formula	space group	method	result
NaNF	P2_1/c	HSE	calculated smallest direct gap 6.30 eV; calculated band-gap energy (incl. SOC) 6.30 eV
K3Cd2PuO6	C2/m	HSE	calculated smallest direct gap 2.97 eV
Na2TlPuF6	R3	HSE	calculated smallest direct gap 3.79 eV
SrWF6	P-1	HSE	calculated smallest direct gap 2.35 eV
Ca2PdO4	Pbam	HSE	calculated smallest direct gap 2.78 eV; calculated band-gap energy (incl. SOC) 2.44 eV
silver sodium nitrite	Fdd2	HSE	calculated smallest direct gap 3.93 eV; calculated band-gap energy (incl. SOC) 3.76 eV
AgBSe2	P21	HSE	calculated smallest direct gap 1.73 eV; calculated band-gap energy (incl. SOC) 1.68 eV
Bi2SnF8	C2/m	HSE	calculated smallest direct gap 5.66 eV; calculated band-gap energy (incl. SOC) 4.63 eV; calculated SOC-corrected minimum direct gap 5.00 eV